DFT results

monoclinic ordered TiS0.5Te1.5 [Pm], Sb_Te (site 2 of 3), 1 in 12
functional: vdW-DF-cx
remark: doubtful: it includes the strain energy of another functional's geometry
substitution energy: 1.04 eV

tetragonal HfTaAg [P4/nmm], Zr_Ta, 1 in 8
functional: optB88-vdW
remark: doubtful: it includes the strain energy of another functional's geometry
substitution energy: 0.23 eV